cubic CaMgAgEu (F-43m) by DFT-r2SCAN (remark: not the ground state; without LO-TO splitting) → highest optical phonon frequency at Γ 198 1/cm
BaRu2BGe2 (P4/mmm) by PET-OMAD-S (machine-learned potential) (remark: without LO-TO splitting) → highest optical phonon frequency at Γ 565 1/cm